Simulation summary

## Co1 Pd1 Rh1 Sn1 (F-43m, #216), pressurized to 15 GPa
DFT (PBE) results
magnetic moment: 0.45 μB/atom